DFT results

Calculations on a Cl atom (bonded to Hf, and to Pt of the surface; one of 3 alike) of intact adsorbed HfCl4 on clean (111) surface of platinum (surface concentration Γ = 0.94 nm⁻²) with r²SCAN ΔSCF on r²SCAN+rVV10 geometries (remark: its lab check passed, but had no case like this) yield a Cl 2p3/2 core-level binding energy relative to E_F (calibrated against one experimental peak) of 198.01 eV. With HSE06 ΔSCF on r²SCAN+rVV10 geometries, we obtain for a Cl atom (bonded to N of the surface) of reacted Cl2 (split into Cl (on N) and Cl (on Ga)) on clean GaN(10-10) (surface concentration Γ = 1.01 nm⁻²) (remark: its lab check passed, but had no case like this; other products may be lower; less sure, as electrons probably drifted into a level that the hole pulls down) an E_B(Cl 2p3/2) (adsorbate-free surface E_vac = 0, calibrated to one experimental line) of 205.19 eV. Calculations on a Cl atom (bonded to Si) of intact adsorbed SiCl4 on hydroxylated (-111) face of monoclinic-phase ZrO2 bearing 4.5 bridging OH groups per square nanometer (surface concentration Γ = 0.75 nm⁻²) with HSE06 ΔSCF on r²SCAN+rVV10 geometries (remark: its lab check passed, but had no case like this; partly dissociated, with a bond stretched by over 18%; a bond of the surface opens) yield an E_B(Cl 2p3/2) (adsorbate-free surface E_vac = 0, calibrated to one experimental line) of 203.25 eV. With HSE06 ΔSCF on r²SCAN+rVV10 geometries, we obtain for a Cl atom (bonded to Cl, and to Ti of the surface) of intact adsorbed Cl2 on clean anatase-TiO2(101) slab (surface concentration Γ = 0.86 nm⁻²) (remark: its lab check passed, but had no case like this; less sure, as electrons probably drifted into a level that the hole pulls down) an E_B(Cl 2p3/2) (adsorbate-free surface E_vac = 0, calibrated to one experimental line) of 206.96 eV. Calculations on a Cl atom (in ClF, which has no bond to the surface; bonded to F; accepting an H bond from O) of reacted ClF3 (split into ClF2 (on La) and F (on La)) on hydroxylated hexagonal La2O3(0001) (10.0 OH/nm²) (surface concentration Γ = 0.83 nm⁻²) with PBEsol ΔSCF on r²SCAN+rVV10 geometries (remark: its lab check passed, but had no case like this; one of several forms of this termination; the surface is metastable, as it has a lower form; other products may be lower; a little less sure, as it converged slowly) yield an E_B(Cl 2p3/2) (adsorbate-free surface E_vac = 0, calibrated to one experimental line) of 204.74 eV. With PBEsol ΔSCF on r²SCAN+rVV10 geometries, we obtain for a Cl atom (in C6H18ClGaSbSi2; bonded to Ga; accepting an H bond from O) of the adsorbed product of the step O-GaCl2* + Sb(SiMe3)3 → O-GaCl(Sb(SiMe3)2)* + SiMe3Cl (earlier: GaCl3 monomer binds at O-H and loses Cl as HCl) on α-cristobalite SiO2(101) with 4.9 Q³ silanols/nm² (surface concentration Γ = 0.61 nm⁻²) (remark: its lab check passed, but had no case like this; the product may have lower forms; less sure, as electrons probably drifted into a level that the hole pulls down) an E_B(Cl 2p3/2) (adsorbate-free surface E_vac = 0, calibrated to one experimental line) of 204.56 eV. With r²SCAN ΔSCF on r²SCAN+rVV10 geometries, we obtain for a Cl atom (in Cl3Nb; bonded to Nb) of reacted NbCl5 (split into Cl3Nb (on Co and Si) and 2 × Cl (on Si)) on bare CoSi2(111), ending in a Si-Co-Si trilayer (coverage 0.91 per nm²) (remark: its lab check passed, but had no case like this; other products may be lower) a Cl 2p3/2 core-level binding energy relative to E_F (calibrated against one experimental peak) of 197.63 eV.